- monoclinic C3Ge2 [C2/m]: PBEsol threshold energy for strong absorption (10 per micrometer) 2.182 eV, 589 nm reflectivity 35.36 %, RI at 589 nm 3.884, imaginary part of the refractive index at 589 nm 0.424, RI at 193 nm 2.622, imaginary part of the refractive index at 193 nm 2.676
- monoclinic AsBiCs4O5 [Cm], at the lattice parameters of Cs4BiSbO5: PBEsol threshold energy for strong absorption (10 per micrometer) 2.757 eV, 589 nm reflectivity 12.67 %, RI at 589 nm 2.105, imaginary part of the refractive index at 589 nm 0.000, RI at 193 nm 1.716, imaginary part of the refractive index at 193 nm 0.851
- tetragonal VPO5 (vanadyl phosphate) [P4/nmm]: TPSS threshold energy for strong absorption (10 per micrometer) 2.264 eV, 589 nm reflectivity 20.25 %, RI at 589 nm 2.594, imaginary part of the refractive index at 589 nm 0.307, RI at 193 nm 1.648, imaginary part of the refractive index at 193 nm 1.365
- tetragonal As2CK2 [I4/mmm]: r²SCAN (remark: doubtful: it relaxed to a cell whose proportions differ from the given one's by over 8%) threshold energy for strong absorption (10 per micrometer) 1.811 eV, 589 nm reflectivity 29.20 %, RI at 589 nm 2.738, imaginary part of the refractive index at 589 nm 1.223, RI at 193 nm 1.579, imaginary part of the refractive index at 193 nm 0.961
- α-PbO2-type tin dioxide, (100) in-plane biaxial strain of -3%: SOGGA threshold energy for strong absorption (10 per micrometer) 3.596 eV, 589 nm reflectivity 15.51 %, RI at 589 nm 2.292, imaginary part of the refractive index at 589 nm 0.120, RI at 193 nm 2.193, imaginary part of the refractive index at 193 nm 0.762; vs lab value: unstrained SnO2 (cassiterite, P42/mnm): refractive index = 2.04 (single crystal, at 589 nm, mean of the principal indices)
- tetragonal Hf2O8SiZr [P-42m]: GAM threshold energy for strong absorption (10 per micrometer) 5.009 eV, 589 nm reflectivity 14.70 %, RI at 589 nm 2.244, imaginary part of the refractive index at 589 nm 0.000, RI at 193 nm 2.737, imaginary part of the refractive index at 193 nm 1.035
- orthorhombic Bi2O5Sn [Cmc21]: r²SCAN threshold energy for strong absorption (10 per micrometer) 3.452 eV, 589 nm reflectivity 17.18 %, RI at 589 nm 2.416, imaginary part of the refractive index at 589 nm 0.000, RI at 193 nm 2.356, imaginary part of the refractive index at 193 nm 1.047
- orthorhombic Ca2N4SrTe [Pmn21]: r²SCAN threshold energy for strong absorption (10 per micrometer) 3.476 eV, 589 nm reflectivity 16.20 %, imaginary part of the refractive index at 589 nm 0.000, RI at 193 nm 2.030, imaginary part of the refractive index at 193 nm 1.337
- Zr2Pd2InP [I-42d]: r²SCAN threshold energy for strong absorption (10 per micrometer) 1.351 eV, 589 nm reflectivity 49.95 %, RI at 589 nm 4.815, imaginary part of the refractive index at 589 nm 2.160, RI at 193 nm 1.890, imaginary part of the refractive index at 193 nm 2.344
- monoclinic HfMo4O16Zr [C2], (001) in-plane biaxial strain of -1%: GW (G₀W₀@r2SCAN) threshold energy for strong absorption (10 per micrometer) 4.968 eV, 589 nm reflectivity 14.30 %, RI at 589 nm 2.217, imaginary part of the refractive index at 589 nm 0.000, RI at 193 nm 2.739, imaginary part of the refractive index at 193 nm 1.407
- trigonal Cd2Pb2Se3Te [P3m1], at the lattice parameters of Cd2Hg2Se3Te: r²SCAN threshold energy for strong absorption (10 per micrometer) 1.903 eV, 589 nm reflectivity 29.84 %, RI at 589 nm 3.216, imaginary part of the refractive index at 589 nm 0.750, RI at 193 nm 1.633, imaginary part of the refractive index at 193 nm 2.159
- monoclinic BiLuO7Si2 [C2]: PBEsol threshold energy for strong absorption (10 per micrometer) 4.424 eV, 589 nm reflectivity 12.23 %, RI at 589 nm 2.076, imaginary part of the refractive index at 589 nm 0.000, RI at 193 nm 2.176, imaginary part of the refractive index at 193 nm 0.929
- trigonal O6S2Zr [P-3m1]: rev-vdW-DF2 threshold energy for strong absorption (10 per micrometer) 4.437 eV, 589 nm reflectivity 11.46 %, RI at 589 nm 2.024, imaginary part of the refractive index at 589 nm 0.000, RI at 193 nm 1.721, imaginary part of the refractive index at 193 nm 1.183
- LiAgSiSSe2 [P21]: r²SCAN threshold energy for strong absorption (10 per micrometer) 2.858 eV, 589 nm reflectivity 21.20 %, RI at 589 nm 2.707, imaginary part of the refractive index at 589 nm 0.000, RI at 193 nm 2.231, imaginary part of the refractive index at 193 nm 1.343
- rhombohedral Bi2CaO6Ti [R3], pressurized to 8 GPa: RS-DDH threshold energy for strong absorption (10 per micrometer) 4.292 eV, 589 nm reflectivity 17.27 %, RI at 589 nm 2.422, imaginary part of the refractive index at 589 nm 0.000, RI at 193 nm 2.568, imaginary part of the refractive index at 193 nm 1.487
- monoclinic AlLuO8Ta2 [P2]: r²SCAN threshold energy for strong absorption (10 per micrometer) 4.818 eV, 589 nm reflectivity 13.94 %, RI at 589 nm 2.192, imaginary part of the refractive index at 589 nm 0.000, RI at 193 nm 2.036, imaginary part of the refractive index at 193 nm 1.250